Simulation summary

compound & space group & system & functional & ΔE_f [eV] \\
\hline
trigonal GaAl3AsSb3 & No. 156 & neutral antisite Sb on the As sublattice, 32-atom cell, chemical potentials of the pure elements & r2SCAN+D3(BJ)-ATM & 0.3 \\